When an isolated sheet of Bi₄S₃Se₃ (space group Pm) (1 layer) is calculated with PET-OMat-S (machine-learned potential) (remark: doubtful: it includes the strain energy of another functional's geometry), the formation energy per atom is -0.32 eV atom⁻¹.
When Si substituting for Al (next to 4 Cu and 4 Ir) in IrCoCuAl3 (space group P4mm) (1 in 12) is calculated with PBEsol, the substitutional energy is 0.77 eV.
We ran HSE06@PBE on the (110) facet of chalcopyrite silver gallium disulfide (6.1 Å film) and found that its E_vac − E_VBM is 6.76 eV.
We ran PBEsol on Si₆Ge₅C (space group P1) and found that its V/N is 20.2 Å³ per atom.
When V_O⁰ (4-fold site) in monoclinic zirconium(IV) oxide (24-atom cell, Zr-rich) is calculated with LDA (remark: doubtful: it includes the strain energy of another functional's geometry), the ΔEf is 0.98 eV.
We ran RPBE on V_N⁰ (next to 2 Ga and 4 Sc) in Sc₄GaAl₃N₈ (space group Pm) (32-atom cell) (remark: doubtful) and found that its total spin magnetic moment of the cell is 0.330 μB and its largest atomic spin magnetic moment is 0.051 μB.
We ran HSE06 on TiSiC₂ (space group R3m) and found that its calculated band-gap energy is 2.07 eV.
We ran LDA on V_O⁰ (next to 2 Zr) in HfZrO₄ (hafnium zirconate) (space group P4̄m2) (24-atom cell, from the pure elements) (remark: doubtful: it includes the strain energy of another functional's geometry) and found that its ΔEf is 6.84 eV.